HfO2 in the polar orthorhombic Pca2_1 structure with Al replacing 3.12% and Y replacing 3.12% of the cations, charge-balanced by vacancies on 1.56% of the O sites, stress-free, one quasi-random Hf30AlYO63 cell, uniform polarization reversal through the tetragonal structure by r2SCAN+rVV10 (remark: the tetragonal structure is distorted) -> V‡ per cation site 33.51 Å³, calculated energy band gap (at the transition state) 4.76 eV
polar Pca2₁ phase of HfO2 with 6.25 cat.% Sc and compensating vacancies on 1.56% of O sites, (111) film at -3% biaxial strain, one quasi-random Hf30Sc2O63 cell, uniform polarization reversal through the tetragonal structure by r2SCAN+rVV10 -> V‡ per cation site 32.60 Å³, calculated energy band gap (at the transition state) 4.28 eV
polar Pca2₁ phase of ZrO2 with 6.25 cat.% La and compensating vacancies on 1.56% of O sites, (111) film at 0% biaxial strain, one quasi-random Zr30La2O63 cell, uniform polarization reversal with oxygen crossing the cation planes, through Pbcm by r2SCAN+rVV10 -> V‡ per cation site 34.02 Å³, calculated energy band gap (at the transition state) 3.83 eV
rock salt ZnS with Mg on 16.7% of the cation sites, stress-free, one quasi-random Zn40Mg8S48 cell by r2SCAN+rVV10 -> average volume per cation 32.71 Å³
zinc blende Al0.75Sc0.25N co-doped with 4.17% Ca and 4.17% Hf on the cation sites, stress-free, one quasi-random Al32Sc12Hf2Ca2N48 cell by r2SCAN+rVV10 -> average volume per cation 23.52 Å³
polar orthorhombic (Pca21) ZrO2 with Sc on 12.5% of the cation sites and compensating vacancies on 3.12% of the O sites, clamped to the polar phase's (001) plane at -2% biaxial strain, in its own lowest orientation, one quasi-random Zr28Sc4O62 cell by r2SCAN+rVV10 -> average volume per cation 33.53 Å³, σ∥ (mean in-plane stress, tensile positive) -2.9 GPa
rock salt ZnS with Mg on 33.3% of the cation sites, stress-free, one quasi-random Zn32Mg16S48 cell by r2SCAN+rVV10 -> average volume per cation 33.08 Å³
Ti-alloyed polar Pca2₁ HfO2 with Ti on 12.5% of cation sites, (001) film at -2% biaxial strain, one quasi-random Hf28Ti4O64 cell, lowest unconstrained path found for polarization reversal in 32 formula units by r2SCAN+rVV10 -> V‡ per cation site 31.78 Å³, calculated energy band gap (at the transition state) 3.38 eV
layered hexagonal (held flat) AlN with Mg on 16.7% of the cation sites and Zr on 16.7% of the cation sites, clamped to the wurtzite phase's (0001) plane at -1% biaxial strain, one quasi-random Al32Mg8Zr8N48 cell by r2SCAN+rVV10 -> average volume per cation 20.53 Å³, axial ratio c/a 1.432, σ∥ (mean in-plane stress, tensile positive) -30.9 GPa
antipolar orthorhombic (Pbca) ZrO2 with Lu on 6.25% of the cation sites and compensating vacancies on 1.56% of the O sites, clamped to the polar phase's (111) plane at 0% biaxial strain, in its own lowest orientation, one quasi-random Zr30Lu2O63 cell by r2SCAN+rVV10 -> average volume per cation 33.97 Å³, σ∥ (mean in-plane stress, tensile positive) 0.6 GPa
calcium-doped wurtzite ZnS (16.7% of cation sites), stress-free, one quasi-random Zn40Ca8S48 cell, lowest unconstrained path found for polarization reversal in 48 formula units by r2SCAN+rVV10 -> V‡ per cation site 42.08 Å³, c/a ratio at the transition state 1.555, calculated energy band gap (at the transition state) 2.55 eV
(Mg, W)-codoped t-ZrO2 (P42/nmc) with dopants on 6.25% and 6.25% of cation sites, respectively, stress-free, one quasi-random Zr28Mg2W2O64 cell by r2SCAN+rVV10 (remark: the tetragonal cell is distorted, and is tetragonal only on average) -> average volume per cation 33.79 Å³
yttrium-doped wurtzite AlN (8.33% of cation sites), (0001) film at 0% biaxial strain, one quasi-random Al44Y4N48 cell, lowest unconstrained path found for polarization reversal in 48 formula units by r2SCAN+rVV10 -> V‡ per cation site 22.15 Å³, c/a ratio at the transition state 1.612, calculated energy band gap (at the transition state) 3.91 eV
Pca2₁ HfO2 with La on 3.12% and P on 3.12% of the cation sites, stress-free, one quasi-random Hf30LaPO64 cell, lowest unconstrained path found for polarization reversal in 32 formula units by r2SCAN+rVV10 -> V‡ per cation site 33.54 Å³, calculated energy band gap (at the transition state) 4.39 eV
polar Pca2₁ phase of HfO2 with 6.25 cat.% Er and compensating vacancies on 1.56% of O sites, (111) film at -2% biaxial strain, one quasi-random Hf30Er2O63 cell, uniform polarization reversal through the tetragonal structure by r2SCAN+rVV10 (remark: 4f levels left out) -> V‡ per cation site 33.11 Å³, calculated energy band gap (at the transition state) 4.30 eV
iron-doped wurtzite AlN (4.17% of cation sites), stress-free, one quasi-random Al46Fe2N48 cell, uniform polarization reversal through the layered hexagonal structure by r2SCAN+rVV10 -> V‡ per cation site 19.71 Å³, c/a ratio at the transition state 1.305, calculated energy band gap (at the transition state) 1.35 eV
polar orthorhombic (Pca21) HfO2 with Y on 6.25% of the cation sites and compensating vacancies on 1.56% of the O sites, (001) film at -1% biaxial strain, one quasi-random Hf30Y2O63 cell, lowest unconstrained path found for polarization reversal in 32 formula units by r2SCAN+rVV10 -> V‡ per cation site 33.15 Å³, calculated energy band gap (at the transition state) 4.09 eV
Y,Cl-codoped t-Hf0.5Zr0.5O2 (P42/nmc) with 6.25% Y on the cation sublattice and 3.12% Cl on the anion sublattice, stress-free, one quasi-random Hf15Zr15Y2O62Cl2 cell by r2SCAN+rVV10 (remark: the tetragonal cell is distorted, and is tetragonal only on average) -> average volume per cation 34.61 Å³
polar Pca2₁ phase of HfO2 with 6.25 cat.% Nd and compensating vacancies on 1.56% of O sites, (001) film at -2% biaxial strain, one quasi-random Hf30Nd2O63 cell, lowest unconstrained path found for polarization reversal in 32 formula units by r2SCAN+rVV10 (remark: 4f levels left out) -> V‡ per cation site 32.92 Å³, calculated energy band gap (at the transition state) 4.04 eV
vacancy-compensated N-doped ZrO2 in the antipolar Pbca phase (anion sites 3.12% N, O sites 1.56% vacant), clamped to the polar phase's (001) plane at -2% biaxial strain, in its own lowest orientation, Zr32O61N2 cell by r2SCAN+rVV10 -> average volume per cation 33.76 Å³, σ∥ (mean in-plane stress, tensile positive) -0.5 GPa
polar Pca2₁ phase of HfO2 with 18.8 cat.% Tb and compensating vacancies on 4.69% of O sites, stress-free, one quasi-random Hf26Tb6O61 cell by r2SCAN+rVV10 (remark: the polar phase is strongly distorted) -> average volume per cation 34.17 Å³, avg. polar displacement of anions vs. ideal fluorite lattice sites 0.189 angstrom
zinc blende GaN co-doped with 25% Mg and 8.33% W on the cation sites, stress-free, one quasi-random Ga32Mg12W4N48 cell by r2SCAN+rVV10 -> average volume per cation 23.81 Å³
(Y, Cl)-codoped Pbcn ZrO2 with 6.25% of the cations replaced by Y and 3.12% of the anions by Cl, stress-free, one quasi-random Zr30Y2O62Cl2 cell by r2SCAN+rVV10 -> average volume per cation 37.65 Å³
(Al, V)-codoped t-Hf0.5Zr0.5O2 (P42/nmc) with dopants on 9.38% and 9.38% of cation sites, respectively, stress-free, one quasi-random Hf13Zr13Al3V3O64 cell by r2SCAN+rVV10 (remark: the tetragonal cell is distorted, and is tetragonal only on average) -> average volume per cation 33.11 Å³